formula & system & theory & remark & ¹⁷O quadrupolar coupling constant C_Q [MHz] & ηQ \\
\hline
amorphous InGaZnO4 & O atom (bonded to 1 In, 1 Ga and 1 Zn; 1.73 Å from the defect) at an O vacancy holding two H (charge +2; as one H on metal and a hydroxyl; the missing O was bonded to 2 In, 1 Ga and 1 Zn; nearest metals In at 2.0 Å, Zn at 2.1 Å, Ga at 2.3 Å, In at 2.8 Å and Zn at 3.2 Å) & r²SCAN & such values missed their lab check; a learned potential made the glass; the sign means little, as η is near 1 & 3.97 & 0.97 \\